DFT results

VMnGe (F-43m) by r2SCAN, from the Fermi surface => mean plasma frequency 4.12 eV
Lu4ReTe2 (P4/mmm, no. 123) by r2SCAN+rVV10, from the Fermi surface => mean plasma frequency 2.86 eV
KMo3O9 (C2/m, no. 12) by r2SCAN+rVV10, from the Fermi surface => mean plasma frequency 1.59 eV
TlTa2Se4 (Imm2, no. 44) by r2SCAN, from the Fermi surface => mean plasma frequency 2.13 eV
Nb2CAs MAX phase by r2SCAN, from the Fermi surface => mean plasma frequency 5.16 eV
Sr2Ni5Si3 (R-3m, no. 166) by r2SCAN+rVV10, from the Fermi surface => mean plasma frequency 5.13 eV
Pd2Ga (Pnma) by r2SCAN, from the Fermi surface => mean plasma frequency 4.77 eV
Sr2PbN (Cmcm, no. 63) by r2SCAN, from the Fermi surface => mean plasma frequency 3.67 eV
Ti4InAlN2 (P-3m1, no. 164) by r2SCAN, from the Fermi surface => mean plasma frequency 3.30 eV
V2Mn3Si2 (Immm) by r2SCAN, from the Fermi surface => mean plasma frequency 3.08 eV
Mn3PdN antiperovskite by r2SCAN, from the Fermi surface => mean plasma frequency 3.06 eV
K4MgGa5 (Imm2, no. 44) by r2SCAN, from the Fermi surface => mean plasma frequency 1.43 eV
BaNiPbSn3 (Cmcm, no. 63) by r2SCAN, from the Fermi surface => mean plasma frequency 4.31 eV
LaThPd2P2 (P-3m1) by r2SCAN, from the Fermi surface => mean plasma frequency 2.40 eV
Mo3NiB3 (Cmcm) by a sum over the Fermi surface (r2SCAN on LDA's structure, without spin-orbit coupling) => mean plasma frequency 3.88 eV, lowest plasma frequency of any direction 3.59 eV, highest plasma frequency of any direction 4.05 eV, root-mean-square Fermi velocity 4.10 10⁵ m/s, resistivity times mean free path 14.6 10⁻¹⁶ Ω m², resistivity times mean free path, along the best axis 13.5 10⁻¹⁶ Ω m²
antiperovskite La3InN (Pm-3m, no. 221) by r2SCAN, from the Fermi surface => mean plasma frequency 3.09 eV
TcAs (P-62c, no. 190) by r2SCAN, from the Fermi surface => mean plasma frequency 1.90 eV
LiRhPdGe (Pnma, no. 62) by r2SCAN, from the Fermi surface => mean plasma frequency 5.04 eV
LiMnCuGe2 (P4/nmm) by r2SCAN, from the Fermi surface => mean plasma frequency 2.87 eV
NaCu4As2 (R-3m) by r2SCAN+rVV10, from the Fermi surface => mean plasma frequency 4.21 eV
SrNi2Ge (P63/mmc) by r2SCAN+rVV10, from the Fermi surface => mean plasma frequency 5.19 eV
ScNiSi3 (Cmmm, no. 65) by r2SCAN, from the Fermi surface => mean plasma frequency 4.16 eV
YAuSi (P63/mmc) by r2SCAN, from the Fermi surface => mean plasma frequency 3.58 eV
TaRh2B2 (Imm2, no. 44) by r2SCAN, from the Fermi surface => mean plasma frequency 3.41 eV